At the a dielectric-dependent hybrid + spin-orbit coupling level, the β-Ga$_{1.25}$Al$_{0.75}$O$_{3}$/β-AlGaO$_{3}$ interface, coherently strained to (001)-oriented β-Al$_{1.5}$Ga$_{0.5}$O$_{3}$ (remark: this method failed a lab check: barrier for holes) shows a VBM of the first layer relative to the second layer of 0.0733 eV.
According to r2SCAN+rVV10, the P$\bar{4}$m2 Ga$_{2}$AsP (100) [zincblende (110)]/Fdd2 Sr$_{3}$As$_{4}$ (010) interface has an ideal work of separation of 0.815 J/m2, a shortest interatomic distance across the interface of 2.47 angstrom and an interface dipole Δ of 1.37 eV.
At the r2SCAN+rVV10 level, the Cmc2$_{1}$ K$_{2}$S$_{3}$ (100)/Pm$\bar{3}$m BaSnO$_{3}$ (110) interface shows an ideal work of separation of 1.01 J/m2, a shortest interatomic distance across the interface of 2.50 angstrom and an interface dipole Δ of 0.295 eV.
At the r2SCAN meta-GGA level, Os3Ni on amorphous HfSiO4 (remark: a learned potential made the glass; this method failed a lab check: effective work function on HfO₂) shows an eWF of 4.67 eV.